Computed values

amorphous In-Ga-Zn oxide (In:Ga:Zn = 3:1:1), O atom (bonded to 3 In; 3.91 Å from the defect) at an O vacancy (charge +2; the missing O was bonded to 2 In and 2 Zn; nearest metals Zn at 2.1 Å, In at 2.2 Å, In at 2.4 Å, Zn at 3.1 Å and In at 3.8 Å)
functional: r2SCAN
remark: such values missed their lab check; a learned potential made the glass
quadrupole coupling C_Q of ¹⁷O: 5.06 MHz
field-gradient asymmetry η: 0.16

indium zinc oxide (amorphous, 1 In per 2 Zn), O atom (bonded to 1 In and 3 Zn at 2.06 to 2.20 Å), no defects, quench #7
functional: HSE06 on r²SCAN geometries
remark: such values missed their lab check; a learned potential made the glass
quadrupole coupling C_Q of ¹⁷O: 4.93 MHz

gallium zinc oxide (amorphous, 1 Ga per 1 Zn), O atom (bonded to 2 Ga and 1 Zn; to 3 Ga without the defect; 3.35 Å from the defect) at an O vacancy holding one H (charge +1; as H on metal; the missing O was bonded to 1 Ga and 2 Zn; nearest metals Zn at 1.6 Å, Zn at 1.9 Å, Ga at 2.8 Å, Ga at 3.2 Å and Ga at 3.4 Å)
functional: r2SCAN
remark: such values missed their lab check; a learned potential made the glass; includes a lasting rearrangement of the glass
quadrupole coupling C_Q of ¹⁷O: 4.63 MHz
field-gradient asymmetry η: 0.64

gallium zinc oxide (amorphous, 5 Ga per 1 Zn), O atom (bonded to 3 Ga; 2.52 Å from the defect) at interstitial H (charge -1; as H on metal; nearest metals Ga at 1.7 Å, Ga at 1.8 Å, Ga at 2.8 Å, Ga at 3.0 Å and Ga at 3.6 Å)
functional: LAK on r²SCAN geometries
remark: such values missed their lab check; a learned potential made the glass; usually not the lowest form at this charge; includes a lasting rearrangement of the glass
quadrupole coupling C_Q of ¹⁷O: 4.92 MHz

amorphous In-Ga-Zn oxide (In:Ga:Zn = 1:2:1), O atom (bonded to 1 Ga and 2 Zn; 3.50 Å from the defect) at an O vacancy holding one H (charge -1; as H on metal; the missing O was bonded to 1 In, 1 Ga and 1 Zn; nearest metals Ga at 1.8 Å, Zn at 2.1 Å, In at 2.6 Å, Zn at 3.0 Å and Ga at 3.2 Å)
functional: HSE06 on r²SCAN geometries
remark: such values missed their lab check; a learned potential made the glass; it may ionize in a larger cell; metals trap two of the electrons, and in HSE06 such forms are almost never as stable as charge +1
quadrupole coupling C_Q of ¹⁷O: 5.33 MHz

indium gallium oxide (amorphous, 1 In per 5 Ga), O atom (bonded to 3 Ga; 2.73 Å from the defect) at an O vacancy holding one H (charge -1; as H on metal; the missing O was bonded to 3 Ga; nearest metals Ga at 1.4 Å, Ga at 1.9 Å, Ga at 2.0 Å, Ga at 3.2 Å and Ga at 3.5 Å)
functional: r2SCAN
remark: such values missed their lab check; a learned potential made the glass; metals trap two of the electrons, and in HSE06 such forms are almost never as stable as charge +1
quadrupole coupling C_Q of ¹⁷O: 5.26 MHz
field-gradient asymmetry η: 0.25

amorphous In-Ga oxide (In:Ga = 1:2), O atom (bonded to 1 In and 2 Ga; to 2 Ga without the defect; 3.00 Å from the defect) at an O vacancy holding two H (charge +2; as one H on metal and a hydroxyl; the missing O was bonded to 2 In and 1 Ga; nearest metals Ga at 1.9 Å, In at 2.7 Å, Ga at 3.0 Å, Ga at 3.2 Å and In at 3.4 Å)
functional: HSE06 on r²SCAN geometries
remark: such values missed their lab check; a learned potential made the glass
quadrupole coupling C_Q of ¹⁷O: 4.45 MHz

Ga₂O₃ (amorphous), O atom (bonded to 3 Ga at 1.87 to 1.93 Å) (the highest in coupling of 3 such), no defects, quench #8
functional: r2SCAN
remark: such values missed their lab check; a learned potential made the glass
quadrupole coupling C_Q of ¹⁷O: 5.86 MHz
field-gradient asymmetry η: 0.69

gallium zinc oxide (amorphous, 2 Ga per 1 Zn), O atom (bonded to 2 Ga and 1 Zn; 3.76 Å from the defect) at interstitial H (charge -1; as H on metal; nearest metals Ga at 1.7 Å, Ga at 1.8 Å, Zn at 2.7 Å, Zn at 3.0 Å and Ga at 3.1 Å)
functional: HSE06 on r²SCAN geometries
remark: such values missed their lab check; a learned potential made the glass; usually not the lowest form at this charge
quadrupole coupling C_Q of ¹⁷O: 5.37 MHz

a-In–Ga–Zn–O with cation ratio In:Ga:Zn = 1:4:1, O atom (bonded to 2 Ga and 1 Zn; 3.32 Å from the defect) at an O vacancy (charge 0; the missing O was bonded to 2 Ga and 1 Zn; nearest metals Ga at 1.5 Å, Ga at 1.6 Å, Zn at 2.7 Å, Ga at 3.0 Å and Ga at 3.5 Å)
functional: r2SCAN
remark: such values missed their lab check; a learned potential made the glass
quadrupole coupling C_Q of ¹⁷O: 3.05 MHz
field-gradient asymmetry η: 0.34

a-In–Ga–Zn–O with cation ratio In:Ga:Zn = 3:2:1, O atom (bonded to 1 In and 2 Ga; to 1 In, 2 Ga and 1 Zn without the defect; 3.58 Å from the defect) at an O vacancy (charge +2; the missing O was bonded to 1 In and 2 Ga; nearest metals In at 2.2 Å, Ga at 2.4 Å, Ga at 3.2 Å, In at 3.7 Å and Ga at 3.8 Å)
functional: HSE06 on r²SCAN geometries
remark: such values missed their lab check; a learned potential made the glass
quadrupole coupling C_Q of ¹⁷O: 5.60 MHz

a-In–Ga–Zn–O with cation ratio In:Ga:Zn = 10:1:1, O atom (bonded to 4 In; 2.60 Å from the defect) at interstitial H (charge +1; as a hydroxyl; nearest metals Zn at 2.5 Å, In at 2.7 Å, In at 2.8 Å, In at 2.8 Å and In at 3.4 Å)
functional: HSE06 on r²SCAN geometries
remark: such values missed their lab check; a learned potential made the glass
quadrupole coupling C_Q of ¹⁷O: 3.06 MHz

a-In–Ga–Zn–O with cation ratio In:Ga:Zn = 1:1:2, O atom (bonded to 2 In and 1 Zn; 3.42 Å from the defect) at interstitial H (charge -1; as H on metal; nearest metals Zn at 1.7 Å, In at 2.0 Å, In at 2.8 Å, Zn at 3.1 Å and Ga at 3.4 Å)
functional: HSE06 on r²SCAN geometries
remark: such values missed their lab check; a learned potential made the glass; usually not the lowest form at this charge
quadrupole coupling C_Q of ¹⁷O: -2.58 MHz

indium zinc oxide (amorphous, 2 In per 1 Zn), O atom (bonded to 1 In and 3 Zn at 2.00 to 2.09 Å), no defects, quench #7
functional: r2SCAN
remark: such values missed their lab check; a learned potential made the glass
quadrupole coupling C_Q of ¹⁷O: 4.19 MHz
field-gradient asymmetry η: 0.67

gallium zinc oxide (amorphous, 1 Ga per 5 Zn), O atom (bonded to 1 Ga and 3 Zn; 2.92 Å from the defect) at an O vacancy (charge +2; the missing O was bonded to 1 Ga and 3 Zn; nearest metals Zn at 1.8 Å, Zn at 2.1 Å, Zn at 2.3 Å, Ga at 2.5 Å and Zn at 3.2 Å)
functional: r2SCAN
remark: such values missed their lab check; a learned potential made the glass
quadrupole coupling C_Q of ¹⁷O: -3.38 MHz
field-gradient asymmetry η: 0.34

indium zinc oxide (amorphous, 1 In per 3 Zn), O atom (bonded to 4 Zn at 1.96 to 2.08 Å), no defects, quench #6
functional: HSE06 on r²SCAN geometries
remark: such values missed their lab check; a learned potential made the glass
quadrupole coupling C_Q of ¹⁷O: 2.04 MHz

gallium zinc oxide (amorphous, 1 Ga per 2 Zn), O atom (bonded to 3 Zn; 3.43 Å from the defect) at an O vacancy (charge 0; the missing O was bonded to 1 Ga and 3 Zn; nearest metals Zn at 1.5 Å, Ga at 1.7 Å, Zn at 2.2 Å, Zn at 2.2 Å and Zn at 3.3 Å)
functional: LAK on r²SCAN geometries
remark: such values missed their lab check; a learned potential made the glass
quadrupole coupling C_Q of ¹⁷O: 4.94 MHz

a-In–Ga–Zn–O with cation ratio In:Ga:Zn = 2:1:2, O atom (bonded to 3 In and 1 Ga; 3.45 Å from the defect) at interstitial H (charge +1; as a hydroxyl; nearest metals In at 2.5 Å, In at 2.5 Å, In at 2.7 Å, Zn at 3.0 Å and In at 3.3 Å)
functional: HSE06 on r²SCAN geometries
remark: such values missed their lab check; a learned potential made the glass
quadrupole coupling C_Q of ¹⁷O: 1.36 MHz

indium gallium oxide (amorphous, 1 In per 1 Ga), O atom (bonded to 1 In and 3 Ga; to 3 Ga without the defect; 3.34 Å from the defect) at an O vacancy with one H 3.3 Å away (charge -1; as H on metal; the missing O was bonded to 1 In and 2 Ga; the metals nearest to the vacant site are In at 1.5 Å, Ga at 1.7 Å, Ga at 2.7 Å, Ga at 3.5 Å and In at 3.7 Å)
functional: HSE06 on r²SCAN geometries
remark: such values missed their lab check; a learned potential made the glass; metals trap two of the electrons, and in HSE06 such forms are almost never as stable as charge +1
quadrupole coupling C_Q of ¹⁷O: 2.09 MHz

a-In–Ga–Zn–O with cation ratio In:Ga:Zn = 4:2:3, O atom (neighbours Ga at 1.97 Å (which has 6 O), In at 2.09 Å (4 O), In at 2.09 Å (5 O); 3.55 Å from the defect) at an O vacancy holding one H (charge -1; as H on metal; the missing O was bonded to 1 In, 1 Ga and 2 Zn; nearest metals Ga at 1.7 Å, Zn at 1.9 Å, Zn at 1.9 Å, In at 2.6 Å and Ga at 3.2 Å)
functional: LAK on r²SCAN geometries
remark: such values missed their lab check; a learned potential made the glass; metals trap two of the electrons, and in HSE06 such forms are almost never as stable as charge +1
quadrupole coupling C_Q of ¹⁷O: 5.29 MHz
field-gradient asymmetry η: 0.44

indium zinc oxide (amorphous, 5 In per 1 Zn), O atom (bonded to 3 In and 1 Zn; 3.00 Å from the defect) at an O vacancy (charge +2; the missing O was bonded to 1 In and 2 Zn; nearest metals Zn at 2.0 Å, Zn at 2.1 Å, In at 2.3 Å, Zn at 3.2 Å and In at 3.6 Å)
functional: LAK on r²SCAN geometries
remark: such values missed their lab check; a learned potential made the glass
quadrupole coupling C_Q of ¹⁷O: 2.00 MHz

indium gallium oxide (amorphous, 2 In per 1 Ga), O atom (bonded to 4 In; 3.28 Å from the defect) at an O vacancy with one H 4.3 Å away (charge -1; as H on metal; the missing O was bonded to 2 In and 1 Ga; the metals nearest to the vacant site are In at 1.8 Å, In at 2.0 Å, In at 2.2 Å, In at 2.3 Å and In at 3.8 Å)
functional: LAK on r²SCAN geometries
remark: such values missed their lab check; a learned potential made the glass; it may ionize in a larger cell; metals trap two of the electrons, and in HSE06 such forms are almost never as stable as charge +1; the sign means little, as η is near 1
quadrupole coupling C_Q of ¹⁷O: 2.61 MHz

InGaZnO₄ (amorphous), O atom (neighbours Zn at 1.89 Å (which has 4 O), Zn at 1.94 Å (3 O), In at 2.05 Å (4 O), Zn at 2.33 Å (5 O); 3.89 Å from the defect) at an O vacancy with one H 2.7 Å away (charge -1; as H on metal; the missing O was bonded to 1 In and 3 Zn; the metals nearest to the vacant site are In at 1.4 Å, Zn at 2.2 Å, Zn at 2.4 Å, Zn at 3.0 Å and In at 3.2 Å)
functional: LAK on r²SCAN geometries
remark: such values missed their lab check; a learned potential made the glass; metals trap two of the electrons, and in HSE06 such forms are almost never as stable as charge +1; includes a lasting rearrangement of the glass
quadrupole coupling C_Q of ¹⁷O: 3.81 MHz
field-gradient asymmetry η: 0.77

In₂O₃ (amorphous), O atom (bonded to 4 In; 3.41 Å from the defect) at an O vacancy holding two H (charge 0; as two H on metals; the missing O was bonded to 3 In; nearest metals In at 2.2 Å, In at 2.3 Å, In at 2.4 Å, In at 3.2 Å and In at 3.2 Å)
functional: LAK on r²SCAN geometries
remark: such values missed their lab check; a learned potential made the glass
quadrupole coupling C_Q of ¹⁷O: -2.85 MHz